Simulation summary

We ran PBEsol + Boltzmann transport with a constant mean free path on La₄C₂Cl₅ (Immm) (r²SCAN geometry, a < b < c setting) (remark: not checked against measurements; without dispersion, so weakly bound layers or chains may lie too far apart) and found that its transverse orbital magnetoresistance Δρ/ρ (averaged over three axes, with field times mean free path at 100 T nm) is 1.0 %, its transverse orbital magnetoresistance Δρ/ρ (averaged over three axes, with field times mean free path at 1000 T nm) is 53 %, its longitudinal orbital magnetoresistance Δρ/ρ (averaged over three axes, with field times mean free path at 100 T nm) is 0.50 % and its longitudinal orbital magnetoresistance Δρ/ρ (averaged over three axes, with field times mean free path at 1000 T nm) is 8.3 %.